First-principles data

Ge3Si (R3m), neutral Ge vacancy (site 3 of 6), 72-atom cell, Ge-rich
functional: r²SCAN+SOC
remark: doubtful: it includes the strain energy of another functional's geometry
formation enthalpy: 2.93 eV

Sr₃ScTa₂O₉ (P3̄m1, #164), Sc_Sr (q = 0) (site 2 of 2), 30 atoms per supercell, pure elements as reference
functional: HSE
remark: doubtful: it includes the strain energy of another functional's geometry
formation enthalpy: 2.07 eV

InGa₄AlSb₆ (Pm, #6), Al_Sb (q = 0) (site 5 of 6), 24 atoms per supercell, pure elements as reference
functional: r²SCAN+D4
remark: doubtful: it includes the strain energy of another functional's geometry
formation enthalpy: 1.68 eV

In₂TiO₅ (Cmcm, #63), Tiᵢ (q = 0), 32 atoms per supercell, pure elements as reference
functional: TM
remark: doubtful: it includes the strain energy of another functional's geometry
formation enthalpy: -0.22 eV